{"compound": "TiN(100) (clean surface)", "system": "reaction C3H7Cl2Si* + H2 → C3H8Cl2Si + H* at a full inhibitor layer of trichloro(propyl)silane (bound by Si(nPr)Cl3 → SiC3H7Cl2* + Cl*; 1.7 per nm²), 1.78 nm² supercell, gas pressure 10 Pa", "method": "transition-state theory on optB88-vdW//r2SCAN+rVV10", "remark": "r2SCAN+rVV10 missed its lab check on layers' densities and losses; the loss may only thin the layer", "log10 of the site-normalised net rate (s⁻¹) at 150 °C, parallel reactions not considered": -17.2, "log10 of the site-normalised net rate (s⁻¹) at 250 °C, parallel reactions not considered": -12.5, "log10 of the site-normalised net rate (s⁻¹) at 350 °C, parallel reactions not considered": -9.3, "log10 of the site-normalised net rate (s⁻¹) at 450 °C, parallel reactions not considered": -7.0}
{"compound": "clean molybdenum (110) surface", "system": "reaction MoO2Cl2 → MoOCl2* + O* at a full inhibitor layer of CF3C2H4SH (bound by CF3C2H4SH → C3H4SF3* + ½ H2; 5.9 per nm²), less one molecule per cell,, cell footprint 1.54 nm²", "method": "rev-vdW-DF2//r2SCAN+rVV10", "remark": "not checked against measurements; other bonds change too; the inhibitors move aside, over an unknown barrier; the reference layer relaxed to a lower form", "adsorbed-product state energy with respect to the isolated reactants [eV]": -3.11}
{"compound": "a-Si3N4 with 4.3 NH2/nm² and 4.3 NH/nm²", "system": "reaction N-H* + Ru(tmm)(CO)3 → N-Ru(CO)3(tmm·H)* (Ru(tmm)(CO)3 = tricarbonyl(trimethylenemethane)ruthenium) at a full inhibitor layer of pinacolborane (bound by HBpin + H* → BC6H12O2* + H2; 1.7 per nm²), less one molecule per cell,, cell footprint 1.16 nm²", "method": "rev-vdW-DF2//r2SCAN+rVV10", "remark": "not checked against measurements; its edge-sharing tetrahedra may be unusually reactive; one patch of a glass that a learned potential made; the slab has a lower form", "apparent barrier (transition state vs. separated reactants) [eV]": 0.41, "activation barrier from the adsorbed state [eV]": 1.07, "inhibitor-induced shift in transition-state energy (inhibited minus uninhibited surface, each at its best site) [eV]": 0.02, "adsorbed-product state energy with respect to the isolated reactants [eV]": -0.03}
{"compound": "Cu2O(100) with 5.6 bridging OH per nm² (a model of copper's native oxide), carrying the product of MoCp2H2 → MoH(C5H5)2* + H*", "system": "reaction MoH(C5H5)2* + H2 → MoH2(C5H5)* + CpH, 1.43 nm² supercell, gas pressure 10 Pa", "method": "transition-state theory on r2SCAN+rVV10", "remark": "not checked against measurements", "common logarithm of k_des in s⁻¹ for the volatile product at 250 °C": 8.3, "log10 of the fraction of impinging molecules that react at 250 °C": -21.3}